Simulation summary

compound, space group, case, functional, remark, relative energy E_rel (reference: P-6m2 ordering) [meV/atom]
PdNiPt₈La₂, No. 194, -, HISS, doubtful: it includes the strain energy of another functional's geometry, -0.040
AuAgCa₂As₂, No. 59, -, PET-OMAD-S (machine-learned potential), -, 2.413
CaLaGdCu6, P63/mmc, -, DFT (PBEsol), doubtful, -5.461
Sn₂Ti₃Hf, No. 156, -, DFT-LDA, doubtful: it includes the strain energy of another functional's geometry, -41.79
Mg4Pd2GaAl, P-62m, -, TPSS, doubtful: it includes the strain energy of another functional's geometry, -2.176
BiIn₂Ni₃, No. 191, "P6/mmm-type order, 67% pairs of dissimilar atoms", DFT-LDA, doubtful: it includes the strain energy of another functional's geometry, 13.15
Cu₂Ca₂AsSb, No. 51, -, PET-OMAD-S (machine-learned potential), -, -5.437
ZrHfSbAs, No. 186, -, AM05, doubtful: it includes the strain energy of another functional's geometry, -0.663
Na2AgAuTe2, Pmmn, -, HSE06 hybrid DFT, doubtful: it includes the strain energy of another functional's geometry, 0.753
VTaNa₂S₄, No. 189, -, r²SCANh, doubtful: it includes the strain energy of another functional's geometry, -7.031
In₄AuAg, No. 40, -, r²SCAN+SOC, doubtful: it includes the strain energy of another functional's geometry, -9.547
SnAlRu₃Y, No. 191, -, MACE-MPA-0 (machine-learned potential), -, 19.58
InAlZr₄, No. 8, -, r²SCAN+rVV10, doubtful: it includes the strain energy of another functional's geometry, -4.782
NbHfCS, No. 156, -, r²SCAN-L, doubtful: it includes the strain energy of another functional's geometry, 2.914
Cr2CN, Pmma, -, TPSS, doubtful: it includes the strain energy of another functional's geometry, 6.849
Li₂Ba₂AsBi, No. 38, -, HSE06 hybrid DFT, -, -0.858